First-principles data

clean amorphous InGaZnO$_{4}$, O atom (in C5HF6O2; bonded to C, and to Zn of the surface) of reacted hexafluoroacetylacetone (enol) (split into C5HF6O2 (on In and Zn) and H (on O)), surface coverage 0.86 nm⁻² / PBEsol ΔSCF on r²SCAN+rVV10 geometries (remark: not checked against measurements; one small patch, and a learned potential made the glass; other products may be lower) / core-level O 1s binding-energy shift (relative to O bonded to C in gaseous Hhfac) -0.77 eV